{"formula": "CaSn(BO₃)₂", "sg": "R3̄", "case": "conduction electrons", "xc": "HSE06+SOC", "absolute Seebeck coefficient S(T = 600 K) at doping level N = 1e+18 cm⁻³ [uV/K]": -547, "absolute Seebeck coefficient S(T = 600 K) at doping level N = 1e+19 cm⁻³ [uV/K]": -350, "absolute Seebeck coefficient S(T = 600 K) at doping level N = 1e+20 cm⁻³ [uV/K]": -168, "absolute Seebeck coefficient S(T = 600 K) at doping level N = 1e+21 cm⁻³ [uV/K]": -57}
{"formula": "LiGaSi2O6", "sg": "C2/c", "case": "electrons", "xc": "r²SCAN+SOC", "absolute Seebeck coefficient S(T = 600 K) at doping level N = 1e+18 cm⁻³ [uV/K]": -483, "absolute Seebeck coefficient S(T = 600 K) at doping level N = 1e+19 cm⁻³ [uV/K]": -288, "absolute Seebeck coefficient S(T = 600 K) at doping level N = 1e+20 cm⁻³ [uV/K]": -117}